Simulation summary

ωB97M-V/C-PCM//B3LYP-D4 predicts that Ga–N bond cleavage in Ga(OH)2(H2O)-NHGa(OH)2(H2O) (GaN cluster model) by HF2⁻ and NH4⁺ in aqueous solution (3 further explicit waters, etchant at 1 mol/L, its parts already together, a path on which the metal first binds the new group) (remark: this method missed its lab check; includes the metal's uptake of water; the metal may hold too few waters; forms with a further bridge, which can be much lower, were left out) has a product-complex free energy at 25 °C, referenced to the free reactants of -33.6 kJ/mol.
rev-vdW-DF2 predicts that the reaction cyclo[C(CH)CHCHCHCH]* → cyclo[C(C)CHCHCHCH]* + H* on Rh(211) has a transition-state C–H bond length for the bond being broken of 1.53 Å, a magnitude of the imaginary frequency at the transition state in the rigid-slab approximation of 741 1/cm, a net charge on the adsorbate at the saddle point (Bader partitioning) of -0.41 e and a zero-point vibrational energy correction to the forward reaction barrier of -0.11 eV.
harmonic transition-state theory on rev-vdW-DF2 predicts that the reaction Si2H6* + I* → SiH3SiH2* + HI* on Cu(111) (remark: this method missed its lab check on barriers; an adsorbate has partly split; close to its periodic image, so may depend on the cell's size; only an estimate, as no saddle converged) has a log10 of the forward rate constant in s⁻¹ at 200 °C, per site at unit coverages of -2.4, a log10 of the forward rate constant in s⁻¹ at 300 °C, per site at unit coverages of 0.3 and a log10 of the forward rate constant in s⁻¹ at 400 °C, per site at unit coverages of 2.2.
HSE06 gives the sodium interstitial in beta-Si3N4 (with the pure elements as reservoirs) (remark: a lower state may be missing; not checked against measurements) a defect formation enthalpy with the Fermi energy at midgap of 0.44 eV, a ground-state defect charge for EF − EV = Eg/2 of 1 e and an E_f(q = +1, EF = E_VBM) of -2.44 eV.
scalar-relativistic r²SCAN gives a free pair of neutral silicon and hafnium atoms (lowest electronic state found) a highest occupied orbital eigenvalue εH at 1.2 Å of -4.09 eV, a highest occupied orbital eigenvalue εH at 1.3 Å of -3.76 eV, a highest occupied orbital eigenvalue εH at 1.4 Å of -4.19 eV, a highest occupied orbital eigenvalue εH at 1.5 Å of -4.28 eV, a highest occupied orbital eigenvalue εH at 1.6 Å of -3.92 eV and a highest occupied orbital eigenvalue εH at 1.8 Å of -4.61 eV.
LAK on r²SCAN geometries gives an O atom (bonded to 1 In and 3 Zn; 3.00 Å from the defect) at an O vacancy holding two H (charge 0; as two H on metals; the missing O was bonded to 1 Ga and 3 Zn; nearest metals Zn at 1.7 Å, Zn at 1.9 Å, Zn at 2.5 Å, Ga at 3.1 Å and In at 3.4 Å) in a-InGaZnO4 (remark: such values missed their lab check; a learned potential made the glass) a ¹⁷O NMR quadrupolar coupling parameter C_Q of -1.92 MHz.
r²SCAN gives nickel on the molybdenum site in Mo2N (I41/amd, tetragonal) (remark: not checked against measurements; the host's order may not be its lowest; the perfect host can distort, which makes this less sure; may not be converged with the cell's size) a defect formation energy of dissolved Ni, chemical potentials fixed by bulk Ni and bulk Mo of 0.29 eV.
rev-vdW-DF2 predicts that BNB(ads) → BN(ads) + B(ads) on the Mo(321) surface (remark: a lower path, on which other bonds change too, may exist) has a transition-state N–B bond length for the bond being broken of 2.04 Å, a magnitude of the imaginary frequency at the transition state in the rigid-slab approximation of 313 1/cm, a net charge on the adsorbate at the saddle point (Bader partitioning) of -1.76 e and a zero-point vibrational energy correction to the forward reaction barrier of -0.04 eV.
DD-r²SCAN predicts that arsenic at a substitutional site paired with the carbon interstitial in c-Si (net spin 1 μB at charge 0 and 0 μB at charge -1) (remark: it has rearranged away from the named sites; such values missed their lab check) has a lattice relaxation energy in charge state 0, starting from the relaxed structure of charge state -1 of 0.09 eV, a HR factor, q = 0, starting at the q = -1 geometry of 2.9, an effective phonon energy at charge 0, 0/-1 configuration coordinate of 32 meV, a lattice relaxation energy in charge state -1, starting from the relaxed structure of charge state 0 of 0.09 eV, a HR factor, q = -1, starting at the q = 0 geometry of 2.8 and an effective phonon energy at charge -1, 0/-1 configuration coordinate of 33 meV.
PW6B95-D3(BJ)//ωB97X-D3(BJ) gives the gas-phase protolysis IrCp(CO)2 + HCOOH → Ir(HCOO)(CO)2 + CpH (remark: the same calculation in ωB97M-V missed its lab check on activation energies; part of the path wasn't followed, so the barrier may be higher) a 298 K activation enthalpy for the singlet channel measured from the separated-reactant asymptote of 97.6 kJ/mol.
r²SCAN gives CaF2 (Fm-3m) (fluorite-type structure, in tension along [100], other stresses relaxed) (remark: past the first instability in r2SCAN) a transverse strain perpendicular to the loading direction and to [010] at 57.5% tensile strain of 2.2 % and a transverse strain perpendicular to the loading direction and to [010] at 60% tensile strain of 2.9 %.
RPBE predicts that W (Im-3m, cubic) (in hydrostatic tension) has a hydrostatic tensile stress at a mean linear strain of 0.8% of 6.72 GPa, a hydrostatic tensile stress at a mean linear strain of 2% of 15.5 GPa, a hydrostatic tensile stress at a mean linear strain of 4% of 27.0 GPa, a hydrostatic tensile stress at a mean linear strain of 6% of 35.4 GPa, a hydrostatic tensile stress at a mean linear strain of 8% of 41.2 GPa and a hydrostatic tensile stress at a mean linear strain of 10% of 45.1 GPa.